Simulation summary

r2SCAN gives the (001) TiPd₂ surface (I4/mmm, tetragonal) a work function of 4.6 eV.